hexagonal Au4CaSr (P6/mmm), 197Au Mössbauer spectroscopy by r²SCAN -> electric quadrupole splitting at the gold nucleus 2.58 mm/s, EFG tensor eigenvalue V_zz for Au 24.3 ×10²¹ V/m², Au quadrupolar asymmetry parameter η_Q 0.00
tetragonal CuPS3 (P42/mnm) by r²SCAN + spin-orbit coupling (remark: The undoped crystal's own electrons and holes change the coefficient by 10 μV/K or more up to 10¹⁸ per cm³ at 900 K, and the second set's often at heavier doping and lower temperature too. Those values hang on the gap, and on giving electrons and holes the same relaxation time. r2SCAN usually makes a gap too narrow) -> thermoelectric power of the undoped crystal parallel to the a axis at 600 K 299 μV/K, intrinsic c-axis thermopower at 900 K -154 μV/K
rhombohedral VRh3Na4S8 (R-3m) by r²SCAN -> mean Bader effective charge Q_B of Na 0.86 e, mean Bader effective charge Q_B of Rh 0.64 e, mean Bader effective charge Q_B of V 1.56 e, mean Bader effective charge Q_B of S -0.86 e
tetragonal SnV2Nb (P4/mmm) by r²SCAN + spin-orbit coupling -> anisotropy constant K -0.12 MJ/m³, magnetocrystalline anisotropy (MCA) -0.026 meV per magnetic atom